Simulation summary

decomposition of adsorbed IrCl(CO)3 to adsorbed IrCl(CO)2 and CO over Al/Ir-terminated IrAl(110) with 15.6 preadsorbed iridium atoms per square nanometer, 1.02 nm² cell
functional: optB88-vdW//rev-vdW-DF2
remark: the same calculation in rev-vdW-DF2 missed its lab check on clean surfaces' barriers; the barrier may be far too high, as the path may not begin at the reactant's lowest pose
transition-state energy referenced to the vapor-phase reactant: -3.46 eV